Computed values

According to rev-vdW-DF2, the sublimation Mg2(dmamp)2(acac)2(s) → Mg2(dmamp)2(acac)2(g) (molecular crystal, space group P-1, 1 formula unit per primitive cell) (remark: this method missed its lab check on differences between like compounds; this functional's sublimation energies depend on the pseudopotentials) has a ΔE_sub (static, no vibrations) of 150.5 kJ mol⁻¹, a molar enthalpy of sublimation at T = 298 K of 145.5 kJ mol⁻¹, a cohesive energy of the crystal relative to unrelaxed molecules of 161.5 kJ mol⁻¹ and a negative of the monomer deformation energy in the crystal (−E_def) of -11.0 kJ mol⁻¹. At the r2SCAN+rVV10//rev-vdW-DF2 level, solid Ba(C5Me5)2(C4H13N3) (C4H13N3 has SMILES NCCNCCN) (molecular crystal, space group C2/c, 4 formula units per primitive cell, an ordered model of a disordered crystal) (remark: the same calculation in rev-vdW-DF2 missed its lab check on differences between like compounds) shows a ΔE_sub (static, no vibrations) of 185.8 kJ mol⁻¹ and a ΔH_sub(298 K) estimated as ΔE_static − 2RT of 180.9 kJ mol⁻¹. According to r2SCAN-D4//rev-vdW-DF2, the sublimation 1/2 Mo2(O2CCF3)4(s) → MoC4F6O4(g) (molecular crystal, space group P-1, 1 formula unit per primitive cell) (remark: the same calculation in rev-vdW-DF2 missed its lab check on differences between like compounds) has a ΔE_sub (static, no vibrations) of 353.5 kJ mol⁻¹ and a molar enthalpy of sublimation at T = 298 K of 345.6 kJ mol⁻¹. At the r2SCAN-D4//rev-vdW-DF2 level, solid Mo(C5H4tBu)2O (molecular crystal, space group C2/c, 2 formula units per primitive cell) (remark: the same calculation in rev-vdW-DF2 missed its lab check on differences between like compounds) shows a ΔE_sub (static, no vibrations) of 109.0 kJ mol⁻¹, a ΔH_sub(298 K) estimated as ΔE_static − 2RT of 104.0 kJ mol⁻¹ and a D4 dispersion contribution to the static sublimation energy of 70.4 kJ mol⁻¹.